Q: What does DFT-LDA give for a 2D slab of SnSeTe (under an in-plane biaxial strain of +2%)?
A: The WF is 5.54 eV.

Task: estimate the GGA-PBEsol result for a sheet of PuCl3 (remark: doubtful).
Answer: WF 5.52 eV